First-principles data

Calculations on an O vacancy with 2 neighboring O replaced by 2 N, near the a-Al<sub>2</sub>O<sub>3</sub>/a-InGa<sub>3</sub>Zn<sub>2</sub>O<sub>8</sub> interface (0.7 Å deep in a-Al<sub>2</sub>O<sub>3</sub>, measured from interface 1) with HSE06 (remark: one site in one model; a metastable level; the glass itself may hold the carrier; includes a wider rearrangement of the stack; this method missed its lab check) yield a transition level above valence band of amorphous InGa3Zn2O8 (+2/+1) of 2.36 eV and a transition level above valence band of amorphous InGa3Zn2O8 (+1/0) of 2.00 eV. Calculations on the hydrogen interstitial in α-quartz SiO<sub>2</sub> (space group P3<sub>2</sub>21) (charge -1, C1 symmetry, local vibrational mode: the 3rd highest of 3, in a phonon gap) with r²SCAN yield a share of the mode's kinetic energy (on the defect's H) of 0.39, a share of the mode's kinetic energy (on a nearby O, the higher in share of 2 such) of 0.22, a share of the mode's kinetic energy (on a nearby O, the lower in share of 2 such) of 0.12, a share of the mode's kinetic energy (on a nearby Si) of 0.11, a share of the mode's kinetic energy (on a Si 1.51 Å from the defect's H) of 0.03 and an angle of the motion from the c axis (for the defect's H) of 74 degrees. With harmonic transition-state theory on rev-vdW-DF2, we obtain for CH<sub>3</sub>CH<sub>2</sub>OH* dissociation to CH<sub>3</sub>CH<sub>2</sub>O* + H* on Br/Mo(110) with 5.3 Br atoms/nm² (1.12 nm² surface supercell) (remark: this method missed its lab check on clean surfaces' barriers; the layer rearranges into a higher form than its reference, and a lower one may exist) a log10 of the forward rate constant in s⁻¹ (200 °C) of 8.9, a log10 of the forward rate constant in s⁻¹ (300 °C) of 9.5, a log10 of the forward rate constant in s⁻¹ (400 °C) of 10.0 and a log10 of the backward rate constant in s⁻¹ (300 °C, per site at unit coverages) of -0.7. With RPA@PBEsol//r²SCAN+rVV10, we obtain for pyridine adsorbed on β-Si3N4(0001) with 6.0 OH and 6.0 NH per nm² (coverage 0.67 per nm², intact) (remark: not checked against measurements; the surface is metastable, as it has a lower form) an adsorption energy (negative if bound) of -0.64 eV. With ωB97M-V//r²SCAN+rVV10, we obtain for the reaction CoI2* → Co vacancy + CoI2(g) at a top Co atom (originally bonded to 5 Cl) on CoCl<sub>2</sub>(10-14) (surface unit cell of 1.49 nm²) (remark: not checked against measurements) a desorption energy of the etch product of 2.99 eV. With HSE06 ΔSCF on r²SCAN geometries, we obtain for Se on Si's site next to Zn on Si's site in diamond cubic Si (space group Fd-3m) (charge 0, atom: Se with 3 Si at 2.45 Å and 1 Zn at 2.63 Å, part of the defect) (remark: such values missed their lab check, which had only other elements; one k-point can split like atoms by about 0.3 eV; less sure, as charge may have moved towards the hole) a core-level Se 3d binding-energy shift (relative to Se on Si's site at charge 0) of 0.48 eV. With RPBE ΔSCF on r²SCAN+rVV10 geometries, we obtain for a C atom (bonded to H, N and 2 C; one of 2 alike) of gaseous (diisopropylamino)silane (SiH3(NiPr2)) (isolated molecule) a core-level C 1s binding energy (from the vacuum level, calibrated to one measured line) of 291.24 eV and a core-level C 1s binding-energy shift (relative to C bonded to 4 H in gaseous CH4) of 0.40 eV. With rev-vdW-DF2//PBE0-D3(BJ), we obtain for the gas-phase reaction Al(CH2CHCH2)I2 → AlHI2 + CH2CCH2 (remark: the same calculation in ωB97M-V missed its lab check on main-group barriers) an activation enthalpy at 298 K (one step) of 161.7 kJ/mol. With HSE06 on r²SCAN geometries, we obtain for an O atom (bonded to 2 In, 1 Ga and 1 Zn; 3.63 Å from the defect) at an O vacancy (charge 0; the missing O was bonded to 1 In and 2 Ga; nearest metals Ga at 1.7 Å, In at 1.9 Å, Ga at 2.4 Å, In at 3.3 Å and Ga at 3.4 Å) in amorphous InGaZnO4 (cooled at 3 K/ps) (remark: such values missed their lab check; a learned potential made the glass) a quadrupole coupling C_Q of ¹⁷O of -3.28 MHz. With HSE06 on r²SCAN+rVV10 geometries, we obtain for Gd-doped polar orthorhombic Hf<sub>0.5</sub>Zr<sub>0.5</sub>O<sub>2</sub> (Pca2₁) with Gd on 6.25% of cation sites and charge-compensating vacancies on 1.56% of O sites (Hf<sub>15</sub>Zr<sub>15</sub>Gd<sub>2</sub>O<sub>63</sub> SQS (one configuration), (001) film strained biaxially by +1%, collective polarization reversal with role reversal of polar and spacer layers) (remark: not checked against measurements; may be too low, as this method's own top may lie elsewhere) a switching barrier of 21.5 meV per formula unit. Calculations on the BiBr<sub>2</sub> + Br channel of gas-phase BiBr<sub>3</sub> dissociation with r²SCAN-D4//ωB97X-D3(BJ) (remark: not checked against measurements) yield a bond dissociation energy at 0 K of 2.62 eV. Calculations on the gas-phase ion-pair formation e⁻ + SiH2(vinyl) → SiH(vinyl)⁺ + H⁻ + e⁻ with r²SCAN-D4//ωB97X-D3(BJ) (remark: not checked against measurements) yield a thermochemical threshold energy at 0 K of 10.40 eV. With PBE0-D3(BJ)//ωB97X-D3(BJ), we obtain for the gas-phase dissociative electron attachment e⁻ + ZrCl3(OiPr) → ZrCl2(OiPr)⁻ + Cl (remark: not checked against measurements) a thermochemical threshold energy at 0 K of 4.20 eV. With ωB97M-V/C-PCM//B3LYP-D4, we obtain for the oxidation of the Si-Si bond in the silicon cluster model Si(SiH<sub>3</sub>)<sub>2</sub>(OH)-SiH<sub>3</sub> by H<sub>2</sub>O<sub>2</sub> in aqueous solution (microsolvated by 3 additional H2O, c(etchant) = 1 mol/L, oxidation in multiple steps) (remark: this method missed its lab check; in ωB97M-V/SMD it lies below a neighboring minimum, so is no barrier from that side) a Gibbs energy of the first transition state relative to the separated reactants (Si-O forms and H transfer, 25 °C) of 81.4 kJ/mol. With RPBE, we obtain for P on Si's site in B20 CoSi (space group P213) (remark: not checked against measurements) a relaxation volume of -0.7 Å³, a slope of the formation energy with tensile biaxial strain in the (001) plane of 11 meV/% and a slope of the formation energy with tensile strain under uniaxial stress along [100] of 4 meV/%. With r²SCAN+rVV10, we obtain for monoclinic (P21/c) HfO2 with Zn on 9.38% of the cation sites and compensating vacancies on 4.69% of the O sites (stress-free, one quasi-random Hf29Zn3O61 cell) an effective coordination number of Zn of 5.3, a mean bond length of Zn of 2.098 Å, an effective coordination number of Hf of 6.5, a mean bond length of Hf of 2.115 Å, an effective coordination number of O of 3.4 and a mean bond length of O of 2.116 Å. Calculations on ligand exchange between [TiOF<sub>3</sub>(OH)]²⁻ and HF in water (yielding [TiOF<sub>4</sub>]²⁻ + H<sub>2</sub>O) with ωB97M-V/SMD//B3LYP-D4 with no outer waters (remark: not checked against measurements, and ωB97M-V/SMD's mean absolute error on binding constants is 8.1 log units) yield a log10 of the equilibrium constant at 25 °C of 11.2 and a standard Gibbs energy of reaction at 25 °C of -63.7 kJ/mol. Calculations on WF6 adsorbed on bare W(110) (coverage 0.88 per nm², reacted: split into WF5 (on W) and F (on W), 1 W-F bond opened) with r²SCAN+rVV10 (remark: this method missed its lab check; other products may be lower) yield a reactive adsorption energy from the gas (negative if exothermic) of -3.69 eV. With HSE06 on r²SCAN+rVV10 geometries, we obtain for wurtzite-type ZnO with magnesium on 50% of the cation sites, segregated to every second (0001) plane (Zn<sub>24</sub>Mg<sub>24</sub>O<sub>48</sub> cell relaxed to zero stress, P reversal in 48 f.u., lowest-energy path obtained with no constraints imposed) a theoretical band gap (at the transition state) of 3.5 eV. Calculations on the gas-phase reaction HfCp2H2 → HfCp2H + H with PBE0-D3(BJ) (remark: not checked against measurements) yield a bond dissociation enthalpy at 298 K of 297.3 kJ/mol and a reaction entropy at 298 K and 1 bar of 120 J/(mol K). Calculations on the (111) crystal face, with N as the outermost atomic layer, of TiN (space group Fm-3m) (assuming the surface does not reconstruct) with r²SCAN+rVV10 on rescaled PBEsol geometries (remark: not checked against measurements) yield a surface energy (chemical potentials midway between the pure elements' limits) of 3.5 J/m². With GGA-PBEsol, we obtain for NaBa2O (space group Cmme) (r2SCAN structure, axes a < c < b) (remark: without dispersion, so weakly bound layers or chains may lie too far apart) a product ρλ of resistivity and mean free path (constant mean free path, along a) of 41.0 ×10⁻¹⁶ Ω m², a product ρλ of resistivity and mean free path (constant mean free path, along b) of 32.8 ×10⁻¹⁶ Ω m², a product ρλ of resistivity and mean free path (constant mean free path, along c) of 48.9 ×10⁻¹⁶ Ω m² and a product ρλ of resistivity and mean free path (constant mean free path, from the conductivity's mean over directions) of 39.9 ×10⁻¹⁶ Ω m². Calculations on Cl on N's site in wurtzite AlN (space group P63mc) (charge +1, spin 1/2, about Cs symmetry, nucleus: Al with 4 N at 1.87 to 1.90 Å, 3.32 Å from the atom with the most spin) with DD-PBE0 on HSE06 geometries yield a quadrupole coupling eQVzz/h of ²⁷Al of -1.87 MHz and a net spin on the atom (in its Voronoi cell) of 0.011 electrons. With ωB97X-D3(BJ), we obtain for gaseous Mo(cod)(CO)4 (name: tetracarbonyl(1,5-cyclooctadiene)molybdenum) a shortest Mo-C distance (center to ligand) of 1.993 Å, a longest Mo-C distance (center to ligand) of 2.403 Å, a smallest C-Mo-C angle of 85 degrees, a largest C-Mo-C angle of 167 degrees, a smallest C-Mo-cod angle of 96 degrees and a largest C-Mo-cod angle of 133 degrees. With ωB97M-V/SMD//B3LYP-D4 with 12 explicit outer waters plus a DLPNO-CCSD(T) correction found without them, we obtain for the aqueous complexation of [Hg(H<sub>2</sub>O)<sub>6</sub>]²⁺ by C<sub>2</sub>H<sub>7</sub>NO yielding [Hg(C<sub>2</sub>H<sub>7</sub>NO)(H<sub>2</sub>O)<sub>3</sub>]²⁺ + 3 H<sub>2</sub>O (ligand, in any protonation state: ethanolamine) (remark: the same calculation in ωB97M-V/SMD missed its lab check; the method's mean absolute error on like measurements is 2.3 log units) a log10 of the binding constant at 25 °C of 11.4. Calculations on Al-substituted rutile TiO<sub>2</sub> (16-f.u. supercell, 2 Al_Ti, 1 oxygen vacancy) (lowest-energy configuration found, (110) film under +2% biaxial strain, space group Cm, ideal rutile axes with a ≤ b) with r²SCAN+rVV10 (remark: not checked against measurements; the rutile cell can't hold a distortion that may lower it; for one orientation of the dopants) yield a lattice constant a of 4.589 Å, a lattice constant b of 4.589 Å, a lattice constant c of 3.000 Å, a volume per formula unit of 31.58 Å³ and a largest deviation of a cell angle from 90° of 0.7 degrees. With PBE0-D3(BJ), we obtain for the gas-phase reaction Hf(MeCp)Cl3 → Hf(MeCp)Cl2 + Cl (remark: not checked against measurements) a bond dissociation enthalpy at 298 K of 484.5 kJ/mol and a reaction entropy at 298 K and 1 bar of 143 J/(mol K). Calculations on the reaction Ir(C2H4)2Cp(g) + 5/2 CH3CH2OH(g) → Ir(s) + 5/2 CH3CHO(g) + 9/2 C2H4(g) with CCSD(T) with measured sublimation enthalpies yield a reaction enthalpy at 298 K of 2.05 eV. With HSE06 on r²SCAN+rVV10 geometries, we obtain for a free-standing (001) slab of polar orthorhombic (Pca21) Hf<sub>0.5</sub>Zr<sub>0.5</sub>O<sub>2</sub> with 2 cation layers (polar axis: c, cation order: alternating Hf/Zr planes, substitution: 2 F for one O, substitutions per face: 2 per 26 Å² cell, face labels: by as-cut polarization) (remark: not checked against measurements) an energy of the crystal that it was cut from relative to the bulk monoclinic (P21/c) phase of 67.1 meV per cation. With PBE0-D3(BJ)//ωB97X-D3(BJ), we obtain for the gas-phase dissociative ionization e⁻ + SiF2(NH3) → SiF2 + NH3⁺ + 2 e⁻ (remark: not checked against measurements) a thermochemical threshold energy at 0 K of 10.74 eV. With scalar-relativistic MP2, we obtain for a pair of neutral H and V atoms in vacuum (lowest-energy state found, zero impact parameter, as a function of c.m. collision energy) (remark: not checked against measurements) a distance of closest approach (at 1000 eV) of 0.1443 Å and a distance of closest approach (at 3000 eV) of 0.0697 Å. With r²SCAN+rVV10, we obtain for the reaction H2S(g) → S(surface) + H2(g) on initially clean Cu(111) after adsorption of 18.2 S atoms per nm² (surface unit cell of 0.66 nm²) (remark: this method missed its lab check; a rebuilt layer, which a real surface needn't reach) a mean reaction energy (from zero up to this coverage) of -0.69 eV.